DFT results

short-circuited Pt(001)/wurtzite Al<sub>0.67</sub>Sc<sub>0.33</sub>N(0001)/Pt(001) capacitor, 8 cation layers thick, ordered alloy with minority cations in zigzag chains, fcc Pt strained to match the film, abrupt interfaces, single domain
functional: TASK on r2SCAN+rVV10 geometries
remark: the same calculation in HSE06 missed its lab check; the electrode is strained by up to 5.8%
electron SBH at the interface on the tail side of the polarization vector: 2.31 eV
φ<sub>Bn</sub> at the interface where P points from the film into the electrode: 2.52 eV
hole barrier height for polarization directed away from the interface: 1.53 eV
depth of the valence-band maximum below the electrode Fermi level (P toward the interface): 1.32 eV

an O vacancy near the interface of amorphous Al2O3 on amorphous InGaZnO4, 1.4 Å into the amorphous Al2O3 from interface 2, at a site bonded to 3 Al, Fermi level at the VBM of amorphous InGaZnO4, against O2 molecules
functional: r2SCAN
remark: one site in one model; a nearby site is lower; a lower state of another sort isn't counted; not converged with the cell's size; a lower structure may be missing; not checked against measurements
formation energy (q = +2): 1.62 eV

SiI<sub>2</sub>CH<sub>2</sub>CHCH<sub>2</sub>* decomposition to CH<sub>2</sub>CHCH<sub>2</sub>* + SiI<sub>2</sub>* on an Si-terminated IrSi(011) slab with axes labelled so that b < a < c
functional: RPBE//rev-vdW-DF2
remark: not checked against measurements
energy change of the surface reaction, each species adsorbed on its own: -0.38 eV

Ru(CH<sub>3</sub>C(O)CHC(CH<sub>2</sub>)O)(acac)(ads) → Ru(acac)(ads) + CH<sub>3</sub>C(O)CHC(CH<sub>2</sub>)O(ads) on Ru(10-15), acac: acetylacetonate
functional: r2SCAN+rVV10//rev-vdW-DF2
remark: the same calculation in rev-vdW-DF2 missed its lab check
activation energy from the adsorbed reactant: 1.09 eV

adsorbed HN(CH<sub>3</sub>)<sub>2</sub> on Si-terminated NbSi<sub>2</sub>(10-12)
functional: detailed balance with unit sticking on r2SCAN+rVV10//rev-vdW-DF2
remark: the same calculation in rev-vdW-DF2 missed its lab check on binding energies
log10(k<sub>des</sub>/s⁻¹) at 200 °C: 4.3
log10(k<sub>des</sub>/s⁻¹) at 300 °C: 6.4
log10(k<sub>des</sub>/s⁻¹) at 400 °C: 7.9

a-InGaZnO<sub>4</sub> at a low density of 5.24 g/cm³, O atom (bonded to 1 In, 1 Ga and 1 Zn; 2.72 Å from the defect) at an O vacancy holding one H (charge +1; as H on metal; the missing O was bonded to 1 In and 2 Zn; nearest metals Zn at 1.8 Å, In at 2.2 Å, Zn at 2.9 Å, Ga at 3.1 Å and Ga at 3.2 Å)
functional: LAK on r2SCAN geometries
remark: such values missed their lab check; a learned potential made the glass
¹⁷O C_Q: 2.85 MHz

Pt(CH<sub>2</sub>CHCH<sub>2</sub>)<sub>2</sub> + HCOOH → Pt(CH<sub>2</sub>CHCH<sub>2</sub>)(HCOO) + CH<sub>3</sub>CHCH<sub>2</sub> (gas-phase protonolysis)
functional: transition-state theory with Eckart tunneling on PW6B95-D3(BJ)//ωB97X-D3(BJ)
remark: the same calculation in ωB97M-V missed its lab check on rates; part of the path wasn't followed, so the barrier may be higher
common logarithm of the high-pressure limiting rate coefficient in cm³ molecule⁻¹ s⁻¹ at 100 °C: -22.3
common logarithm of the high-pressure limiting rate coefficient in cm³ molecule⁻¹ s⁻¹ at 200 °C: -20.8
common logarithm of the high-pressure limiting rate coefficient in cm³ molecule⁻¹ s⁻¹ at 300 °C: -19.7
common logarithm of the high-pressure limiting rate coefficient in cm³ molecule⁻¹ s⁻¹ at 400 °C: -18.9

wurtzite GaN with 8.33% Sr and 8.33% Si on the cation sublattice, fully relaxed, single Ga<sub>40</sub>Sr<sub>4</sub>Si<sub>4</sub>N<sub>48</sub> SQS, single domain
functional: r2SCAN+rVV10
remark: this method missed its lab check
piezoelectric charge constant d33: 4.3 pm/V
piezoelectric charge constant d31: -1.8 pm/V
piezoelectric charge constant d15: -4.4 pm/V
effective d33,f of a film clamped by its substrate, along c: 3.13 pm/V